* amorphous InGaZnO4 of low density (4.75 g/cm³), Ga atom (bonded to 4 O; 2.91 Å from the defect) at an O vacancy holding one H (charge -1; as H on metal; the missing O was bonded to 1 In, 2 Ga and 1 Zn; nearest metals Ga at 1.9 Å, Ga at 2.2 Å, In at 2.3 Å, Ga at 2.9 Å and Zn at 3.0 Å): r2SCAN (remark: such values missed their lab check; a learned potential made the glass; metals trap two of the electrons, and in HSE06 such forms are almost never as stable as charge +1) quadrupole coupling C_Q of ⁷¹Ga -14.3 MHz, field-gradient asymmetry η 0.15